Calculated properties

Formula & Symmetry & System & Theory & Result & experimental value \\
\hline
zirconium mononitride (ZrN) & I4/mmm, No. 139 & under -3% of biaxial strain in the (001) plane & LDA & density of states within about 0.4 eV of the Fermi level 0.298 states/eV per atom & - \\
cassiterite (stannic oxide) & - & (001) surface plane, 4.8 Å film & LDA & ionization energy 6.36 eV & SnO2 (P42/mnm): ionisation energy = 7.9 eV (valence band maximum relative to vacuum) \\